{"formula": "β-Si3N4(10-10) after N → 3 Cl substitution at 3.0 sites/nm² on the clean surface", "case": "surface unit cell of 1.32 nm²", "xc": "r²SCAN+rVV10", "remark": "a rebuilt layer, which a real surface needn't reach; this coverage is unstable against its neighbours, or a lower structure was missed", "number of back bonds broken in the simulation cell": 17}
{"formula": "siloxane-bridged (0001) surface of α-quartz SiO2, initially bare, after substitution of 2 F for each of 0.7 O atoms per nm²", "case": "surface unit cell of 1.44 nm²", "xc": "r²SCAN+rVV10", "number of back bonds broken in the simulation cell": 0.0}
{"formula": "initially clean w-ZnO(10-10) with 6.0 nm⁻² O exchanged for S", "case": "surface unit cell of 1.34 nm²", "xc": "r²SCAN+rVV10", "number of back bonds broken in the simulation cell": 0.0}
{"formula": "I/Ag(111) with 1.2 I atoms nm⁻² adsorbed on the originally clean surface", "case": "surface unit cell of 0.86 nm²", "xc": "r²SCAN+rVV10", "number of back bonds broken in the simulation cell": 0.0}
{"formula": "GaN(0001) after 3.8 HF per nm² adsorb on a surface having three Ga–OH and one Ga–H2O per four top-layer Ga atoms", "case": "surface unit cell of 1.05 nm²", "xc": "r²SCAN+rVV10", "remark": "a rebuilt layer, which a real surface needn't reach; the polar slab has an unscreened field; the starting surface has a lower form", "number of back bonds broken in the simulation cell": 3}
{"formula": "initially bare TiN(100), after adsorbing 1.4 Cl per nm²", "case": "0.71 nm² cell", "xc": "r²SCAN+rVV10", "number of back bonds broken in the simulation cell": 0.0}
{"formula": "initially bare ZrO2(-111) (monoclinic phase) + 3.0 HF/nm² adsorbed", "case": "surface unit cell of 1.33 nm²", "xc": "r²SCAN+rVV10", "remark": "a rebuilt layer, which a real surface needn't reach", "number of back bonds broken in the simulation cell": 2}
{"formula": "hydroxylated bixbyite Y2O3(111) slab with 3.1 OH_br per nm² plus 0.5 adsorbed HF per nm²", "case": "surface unit cell of 1.94 nm²", "xc": "r²SCAN+rVV10", "number of back bonds broken in the simulation cell": 0.0}
{"formula": "Si(110), with one H on each top Si atom, after replacing 0.8 H per nm² by Cl", "case": "1.25 nm² cell", "xc": "r²SCAN+rVV10", "number of back bonds broken in the simulation cell": 0.0}
{"formula": "initially clean anatase TiO2(101) after adsorption of 3.4 HBr/nm²", "case": "surface unit cell of 1.16 nm²", "xc": "r²SCAN+rVV10", "number of back bonds broken in the simulation cell": 0.0}
{"formula": "initially bare amorphous InGaZnO4, after replacing 3.4 O per nm² by S", "case": "1.16 nm² cell", "xc": "r²SCAN+rVV10", "remark": "one patch of a glass that a learned potential made", "number of back bonds broken in the simulation cell": 0.0}
{"formula": "initially bare CoSi2(111), ending in a Si-Co-Si trilayer, after adsorbing 0.9 F per nm²", "case": "surface unit cell of 1.10 nm²", "xc": "r²SCAN+rVV10", "number of back bonds broken in the simulation cell": 0.0}